Simulation summary

According to r²SCAN, Y₆Sc₄InGaN₁₂ in No. 12 has a D_calc of 5.587 g/cm3, a mean nearest-neighbor separation of 2.270 Å, a lattice parameter a of 11.62 Å, a b of 6.676 Å, a unit cell dimension c of 9.957 Å and a β (conventional cell) of 124.9 °.

At the GGA-PBE level, AlInN₂ in No. 156 shows a D_calc of 5.317 g/cm3, a mean nearest-neighbor separation of 1.967 Å, an average nearest-neighbor distance around Al (CN = 4) of 1.971 Å and an average nearest-neighbor distance around In (CN = 4) of 2.137 Å.

According to GGA-PBEsol, MgZn₃F₈ in No. 71 has a D_calc of 4.492 g/cm3, a mean nearest-neighbor separation of 2.007 Å, a lattice parameter a of 6.238 Å, a b of 6.637 Å, a unit cell dimension c of 6.650 Å and an average nearest-neighbor distance around Mg (CN = 6) of 1.999 Å.

At the PBE+D3(BJ) level, MoW3O8 in P-6m2 shows a D_calc of 9.287 g/cm3, a mean nearest-neighbor separation of 2.047 Å, a lattice parameter a of 2.827 Å, a unit cell dimension c of 20.04 Å, an average nearest-neighbor distance around W (CN = 6) of 2.050 Å and an average nearest-neighbor distance around Mo (CN = 6) of 2.039 Å.

According to DFT-LDA, Rb₄CaCd₃Cl₁₂ in No. 229 has a D_calc of 3.537 g/cm3, a mean nearest-neighbor separation of 2.758 Å, a lattice parameter a of 10.24 Å, an average nearest-neighbor distance around Ca (CN = 6) of 2.598 Å and an average nearest-neighbor distance around Cd (CN = 6) of 2.548 Å.

At the GGA-PBEsol level, Al₃In₅Ga₂As₁₀ in No. 6 shows a D_calc of 5.049 g/cm3, a mean nearest-neighbor separation of 2.504 Å, a lattice parameter a of 7.186 Å, a b of 4.168 Å, a unit cell dimension c of 17.12 Å and a β (conventional cell) of 97.94 °.

According to GGA-PBE, Sc2Ta2Al3GaSi4 in C2 has a D_calc of 5.956 g/cm3, a mean nearest-neighbor separation of 2.678 Å, a lattice parameter a of 9.113 Å, a b of 8.619 Å, a unit cell dimension c of 5.076 Å and a β (conventional cell) of 91.30 °.

According to GGA-PBEsol, MnBiFeRuO₆ in No. 146 (remark: not the ground state) has a D_calc of 7.595 g/cm3, a mean nearest-neighbor separation of 1.969 Å, a lattice parameter a of 5.302 Å, a unit cell dimension c of 13.92 Å, an average nearest-neighbor distance around Fe (CN = 3) of 1.941 Å and an average nearest-neighbor distance around Ru (CN = 3) of 2.016 Å.

According to GGA-PBEsol, Hg₂TeSe in No. 115 has a D_calc of 7.943 g/cm3, a mean nearest-neighbor separation of 2.716 Å, an average nearest-neighbor distance around Te (CN = 4) of 2.799 Å and an average nearest-neighbor distance around Se (CN = 4) of 2.689 Å.

At the GGA-PBEsol level, HfZrTi₄N₆ in No. 5 shows a D_calc of 7.441 g/cm3, a mean nearest-neighbor separation of 2.122 Å, a lattice parameter a of 5.298 Å, a b of 9.189 Å, a unit cell dimension c of 5.299 Å and a β (conventional cell) of 109.4 °.

At the GGA-PBEsol level, Sn₂PbGeSi₈ in No. 8 shows a D_calc of 4.324 g/cm3, a mean nearest-neighbor separation of 2.427 Å, a lattice parameter a of 15.06 Å, a b of 4.043 Å, a unit cell dimension c of 9.727 Å and a β (conventional cell) of 105.9 °.

At the GGA-PBEsol level, Cu₂FI in No. 156 shows a D_calc of 6.130 g/cm3, a mean nearest-neighbor separation of 2.218 Å and an average nearest-neighbor distance around F (CN = 4) of 2.268 Å.

According to GGA-PBEsol, Al₂In₂PAs₃ in No. 6 has a D_calc of 4.549 g/cm3, a mean nearest-neighbor separation of 2.467 Å, a lattice parameter a of 6.763 Å, a b of 4.096 Å, a unit cell dimension c of 7.108 Å and a β (conventional cell) of 90.14 °.

At the r²SCAN level, Cu₂Ag₄GaSn in No. 38 shows a D_calc of 9.470 g/cm3, a mean nearest-neighbor separation of 2.764 Å, a lattice parameter a of 4.529 Å, a b of 5.693 Å, a unit cell dimension c of 10.16 Å and an average nearest-neighbor distance around Cu (CN = 12) of 2.840 Å.

According to GGA-PBEsol, SrCaZnN₂ in No. 63 has a D_calc of 4.258 g/cm3, a mean nearest-neighbor separation of 2.069 Å, a lattice parameter a of 5.251 Å, a b of 12.59 Å, a unit cell dimension c of 5.219 Å and an average nearest-neighbor distance around Ca (CN = 5) of 2.570 Å.

According to GGA-PBEsol, Ga₈AlInAs₁₀ in No. 81 has a D_calc of 5.123 g/cm3, a mean nearest-neighbor separation of 2.470 Å, a lattice parameter a of 9.054 Å, a unit cell dimension c of 5.728 Å, an average nearest-neighbor distance around Al (CN = 4) of 2.473 Å and an average nearest-neighbor distance around In (CN = 4) of 2.601 Å.

At the GGA-PBEsol level, InGaAl4P6 in Cm shows a D_calc of 3.131 g/cm3, a mean nearest-neighbor separation of 2.374 Å, a lattice parameter a of 6.769 Å, a b of 11.73 Å, a unit cell dimension c of 6.768 Å and a β (conventional cell) of 109.3 °.

At the GGA-PBE level, V₃MoCo₄Si₄ in No. 215 shows a D_calc of 6.120 g/cm3, a mean nearest-neighbor separation of 2.356 Å, a lattice parameter a of 5.451 Å, an average nearest-neighbor distance around V (CN = 4) of 2.356 Å and an average nearest-neighbor distance around Mo (CN = 4) of 2.373 Å.

At the GGA-PBE level, ZnCd3S2Se2 in Fmm2 shows a D_calc of 4.941 g/cm3, a mean nearest-neighbor separation of 2.484 Å, a lattice parameter a of 8.383 Å, a b of 8.440 Å, a unit cell dimension c of 11.87 Å and an average nearest-neighbor distance around Cd (CN = 4) of 2.625 Å.

At the GGA-PBEsol level, Cd₂ZrTiO₆ in No. 146 shows a D_calc of 6.127 g/cm3, a mean nearest-neighbor separation of 2.029 Å, a lattice parameter a of 5.512 Å, a unit cell dimension c of 14.21 Å, an average nearest-neighbor distance around Zr (CN = 6) of 2.108 Å and an average nearest-neighbor distance around Ti (CN = 6) of 1.987 Å.